1. H/Si(111) at a coverage of one H on every top-layer Si atom, etch step (*Si)Si(OH)3 + HCl(g) → *SiH + SiCl(OH)3(g) (HCl breaking the last Si-Si back bond), periodic slab with a lateral area of 1.15 nm²: HSE06-D3(BJ)//r²SCAN+rVV10 (remark: r2SCAN+rVV10 missed its lab check on barriers) E_act (adsorbed reactants → TS) 1.38 eV, transition state energy E_TS referenced to the free reactants 0.99 eV, reverse barrier from the adsorbed products 1.93 eV
2. clean (111) surface of Pt, reaction RuO4 → RuO3* + O* (dissociative adsorption), 1.07 nm² slab cell: r²SCAN+rVV10 (remark: this method missed its lab check on barriers; a structure isn't fully relaxed) barrier height referenced to the adsorbed state 0.60 eV
3. strained Si(001)-2x1:H (+3.0% in-plane, negative for compression), reaction C (second layer) + Si (top layer) → C (top layer) + Si (second layer) (direct exchange between the top two layers; the two bonded atoms swap places directly, with no adatom or vacancy to help), 2.51 nm² slab cell: HSE06-D3(BJ)//r²SCAN+rVV10 (remark: not checked against measurements; a spin crossing wasn't calculated; a structure isn't fully relaxed; its electronic state is in doubt) activation energy 2.64 eV, reverse barrier height E_b,rev 3.36 eV
4. bare α-quartz SiO2(0001), closed by siloxane bridges, reaction HfCl4 → HfCl3* + Cl* (dissociative adsorption), 1.44 nm² slab cell: HSE06-D3(BJ)//r²SCAN+rVV10 (remark: r2SCAN+rVV10 missed its lab check on barriers; a lower path may exist; may be largely strain; the saddle may be that of another motion) barrier height referenced to the adsorbed state 3.99 eV, relative energy of the transition state (zero = separated reactants) 3.43 eV, reverse barrier height E_b,rev 0.55 eV, energetic span of the reaction path (largest rise from any state to a later one) 3.99 eV
5. otherwise H-terminated Si(110), reaction I* + H* → HI(g) (recombinative desorption) at two bonded surface atoms (Ge-I and Ge-H), 1.25 nm² slab cell: HSE06-D3(BJ)//r²SCAN+rVV10 with a CCSD(T) cluster correction (remark: r2SCAN+rVV10 missed its lab check on barriers) activation energy 2.15 eV, reverse barrier from the adsorbed products 0.06 eV, overall energy barrier including desorption (largest rise from any state to a later one) 2.56 eV
6. amorphous BN with sp² bonding, reaction B-N + NH3 → B-NH2 + H-N of one molecule with one B-N bond, for one representative 1.46 Å B–N bond, attacked B coordinated by 3 N, leaving N by 3 B, at 106° and 128° to the breaking bond: r²SCAN+rVV10 (remark: barely checked against measurements; the glass is a bond-switching model; other bonds change too; probably about 0.2 eV too low, to judge by coupled cluster on molecules; the highest of 2 saddles; the molecule is no longer intact at the start) activation energy relative to the molecule's lowest-energy state next to the bond 1.79 eV
7. otherwise hydrogen-covered GaN(0001) surface, reaction NH3(g) + C2H5* → NH2* + C2H6(g) (exchange with a surface group; the molecule's H atom bonds to the surface group's C atom, and the rest of the molecule stays on the surface) at a surface Ga atom, H coverage of 3/4 monolayer, adjacent Ga-H group, surface supercell of 1.05 nm²: RPBE//r²SCAN+rVV10 (remark: not checked against measurements) barrier height referenced to the adsorbed state 1.83 eV, relative energy of the transition state (zero = separated reactants) 0.67 eV, reverse barrier from the adsorbed products 1.27 eV
8. non-crystalline silicon oxycarbide containing 9 atom % C but no H (simulation cell Si42C10O64), reaction Si-O + H2 → Si-H + H-O of one molecule with one Si-O bond, bond with min. E_TS among those tested: PBE0-D3(BJ) on r²SCAN+rVV10 geometries (remark: barely checked against measurements; the glass is a bond-switching model; probably about 0.2 eV too low, to judge by coupled cluster on molecules) activation energy relative to the molecule's lowest-energy state next to the bond 1.53 eV
9. clean Ir(111) slab, etch step CHF3(g) → CHF2 (on 1 Ir) + F (on 1 Ir) (CHF3 breaking its C-F bond), lateral cell area of 1.02 nm²: rev-vdW-DF2//r²SCAN+rVV10 (remark: not checked against measurements; a structure isn't fully relaxed) E(TS) − E(adsorbed state) 1.84 eV, apparent activation barrier relative to the separated reactants 1.68 eV, transition-state energy relative to the final state, E_TS − E_FS 1.64 eV, effective barrier, defined as the largest rise from any state to a later state 1.84 eV
10. hydroxylated (-111) surface of monoclinic HfO2, bearing 2.3 terminal and 2.3 bridging OH groups per square nanometre, reaction O-Hf(MeCp)2(OMe)* + H2O → O-Hf(MeCp)2(OH)* + MeOH (co-reactant's ligand exchange; following O-H* + Hf(MeCp)2Me(OMe) → O-Hf(MeCp)2(OMe)* + CH4; the grafted Hf is bonded to one O of the surface), 1.31 nm² slab cell: RPBE//r²SCAN+rVV10 (remark: r2SCAN+rVV10 missed its lab check on barriers; a higher saddle may lie on the way; the barrier may be largely the molecule's release from another site) barrier height referenced to the adsorbed state 1.00 eV, relative energy of the transition state (zero = separated reactants) 0.48 eV, reverse barrier from the adsorbed products 0.67 eV
11. Rh(111) with 6.0×10¹⁴ Cl/cm² on its terrace, etch step *RhCl + *Cl → RhCl2(g) (the Rh is an adatom, and takes Cl from the terrace), lateral cell area of 0.99 nm²: RPBE//r²SCAN+rVV10 (remark: not checked against measurements; another form of the site takes a further ligand with no barrier; its electronic state is in doubt; other bonds change too; r2SCAN+rVV10's magnetism here may be an artefact) activation energy from the initial state 0.58 eV, reverse barrier from the adsorbed products 0.05 eV
12. hydroxylated wurtzite ZnO(10-10), with 3.0 terminal OH, 3.0 bridging OH and 3.0 H2O per nm², reaction O-H* + TiCl4 → O-TiCl3* + HCl (first ligand exchange), 1.34 nm² slab cell: r²SCAN+rVV10 (remark: this method missed its lab check on barriers; a lower path may exist; other bonds change too) barrier height referenced to the adsorbed state 0.91 eV, relative energy of the transition state (zero = separated reactants) -0.72 eV, reverse barrier from the adsorbed products 0.75 eV, overall energy barrier including desorption (largest rise from any state to a later one) 0.91 eV
13. β-phase Si3N4(0001) with surface group densities of 6.0 nm⁻² (NH2) and 6.0 nm⁻² (NH), reaction N-H* + SiH2(NHtBu)2 → N-SiH2(NHtBu)* + tBuNH2 (first ligand exchange), 1.50 nm² slab cell: ωB97M-V//r²SCAN+rVV10 with a CCSD(T) cluster correction (remark: r2SCAN+rVV10 missed its lab check on barriers) barrier height referenced to the adsorbed state 1.60 eV, relative energy of the transition state (zero = separated reactants) 0.86 eV, reverse barrier from the adsorbed products 1.94 eV, overall energy barrier including desorption (largest rise from any state to a later one) 1.60 eV
14. amorphous Al2O3 surface bearing 7.2 OH groups per nm², reaction O-H* + BCl3 → O-BCl2* + HCl, lateral cell area: 1.11 nm²: rev-vdW-DF2//r²SCAN+rVV10 (remark: r2SCAN+rVV10 missed its lab check on barriers; a lower path may exist; includes a surface proton's move; one patch of a glass that a learned potential made; other bonds change too; the saddle may be that of another motion; the slab has a lower form) surface reaction barrier starting from the adsorbed state 0.71 eV
15. H-covered Ge(001)-2×1, reaction PH3(g) + H* → PH2* + H2(g) (exchange with a surface group; the two bonds swap partners) at a surface Ge atom, 2.56 nm² cell: ωB97M-V//r²SCAN+rVV10 (remark: not checked against measurements) barrier height referenced to the adsorbed state 2.61 eV, relative energy of the transition state (zero = separated reactants) 2.31 eV, reverse barrier from the adsorbed products 2.60 eV, overall energy barrier including desorption (largest rise from any state to a later one) 2.61 eV
16. clean AlN(000-1) 2x2, Al adatom model, reaction Ga(CH3)3(g) → Ga(CH3)2* + CH3* (dissociative adsorption; Ga(CH3)2 goes to the N rest atom and CH3 to the Al adatom) at an adatom and the nearest rest atom (bare Al and bare N), 1.00 nm² slab cell: HSE06-D3(BJ)//r²SCAN+rVV10 (remark: r2SCAN+rVV10 missed its lab check on barriers) barrier height referenced to the adsorbed state 0.15 eV, relative energy of the transition state (zero = separated reactants) -3.08 eV, reverse barrier height E_b,rev 0.79 eV
17. Mo(110) (clean surface), reaction MoO2Cl2 → MoO2Cl* + Cl* at a full inhibitor layer of acetylacetone (enol) (bound by Hacac → C5H7O2* + ½ H2; 3.3 per nm²), lateral cell area: 1.54 nm²: rev-vdW-DF2//r²SCAN+rVV10 (remark: not checked against measurements; an unconfirmed saddle; the adsorbed precursor is ionized, so this holds only at about one per cell) surface reaction barrier starting from the adsorbed state 1.33 eV
18. otherwise adsorbate-free Ge(001)-(2×1), reaction PH2* → PH* + H* (decomposition of an adsorbed fragment; the group's H moves to a surface Ge atom that is three or more bonds from its site, and its P atom bonds to a surface Sn atom that is bonded to its site) at the two atoms of one dimer (Ge-PH2 and Sn-H), 2.56 nm² slab cell: RPBE//r²SCAN+rVV10 (remark: r2SCAN+rVV10 missed its lab check on barriers) activation energy 2.32 eV, reverse barrier height E_b,rev 2.13 eV
19. clean Si(001)-2×1, strained by +3.0% in its plane, reaction Al (adatom) + Si (top layer) → Al (top layer) + Si (adatom) (an adatom's exchange into the top layer), 2.51 nm² cell: rev-vdW-DF2//r²SCAN+rVV10 (remark: not checked against measurements; a bare dimer is flat rather than buckled in some state; its electronic state is in doubt; on this stretched face a flat dimer may be lower) activation energy 0.85 eV, reverse barrier height E_b,rev 0.36 eV
20. pristine (110) surface of NiAl, reaction MoO2Cl2 → MoO2Cl* + Cl*, lateral cell area: 0.92 nm²: rev-vdW-DF2//r²SCAN+rVV10 (remark: r2SCAN+rVV10 missed its lab check on barriers; a higher saddle may lie on the way; a structure isn't fully relaxed) surface reaction barrier starting from the adsorbed state 0.20 eV
21. clean Si(001)-(2×1) with a subsurface Ga atom under the reaction site, reaction AsH3(g) → AsH2* + H* (dissociative adsorption) at the two atoms of one dimer (bare Si and bare Si), 2.36 nm² slab cell: RPBE//r²SCAN+rVV10 (remark: r2SCAN+rVV10 missed its lab check on barriers; the adsorbed state is at another site) barrier height referenced to the adsorbed state 0.53 eV
22. monolayer MoSe2, etch step Cl2(g) → Cl (held as an anion, near the surface but with no covalent bond to it) + Cl (on 1 Se) (Cl2 breaking its Cl-Cl bond), 1.51 nm² cell: rev-vdW-DF2//r²SCAN+rVV10 (remark: not checked against measurements) E(TS) − E(adsorbed state) 0.94 eV, apparent activation barrier relative to the separated reactants 0.63 eV, transition-state energy relative to the final state, E_TS − E_FS 0.23 eV
23. amorphous InGaZnO4 with 6.9 OH groups per square nanometer, reaction O-ZnEt* + H2O → O-Zn(OH)* + C2H6 (co-reactant's ligand exchange; following O-H* + ZnEt2 → O-ZnEt* + C2H6; the grafted Zn is bonded to two O of the surface), 1.16 nm² slab cell: ωB97M-V//r²SCAN+rVV10 (remark: r2SCAN+rVV10 missed its lab check on barriers; one patch of a glass that a learned potential made; the barrier may be largely the molecule's release from another site) barrier height referenced to the adsorbed state 1.42 eV, relative energy of the transition state (zero = separated reactants) 0.49 eV, reverse barrier from the adsorbed products 1.21 eV
24. SiBCN (amorphous, 8 at% H, model formula Si28B24N54C8H10), reaction B-N + HF → B-F + H-N of one molecule with one B-N bond, bond with min. E_TS among those tested: r²SCAN+rVV10 (remark: barely checked against measurements; the glass is a bond-switching model; this glass's gap and easiest reactions may be those of defects; probably about 0.2 eV too low, to judge by coupled cluster on molecules; the molecule may have easier ways to react; the attacked bond doesn't fully break) activation energy relative to the molecule's lowest-energy state next to the bond 0.14 eV